DFT results

When Sc-substituted polar orthorhombic HfO2 with Sc on 12.5% of cation sites and 3.12% of the O sites vacant to compensate it ((001) film, -2% biaxial strain, Hf28Sc4O62 SQS cell, homogeneous polarization switching with polar and spacer layers interchanged) is calculated with r2SCAN meta-GGA (remark: the same calculation in r2SCAN+rVV10 missed its lab check; real films switch at far lower fields), the intrinsic coercive field for forward switching, from the steepest slope of the energy path is 12.1 MV/cm and the intrinsic switching field from the maximum slope of the energy path, backward is 11.9 MV/cm.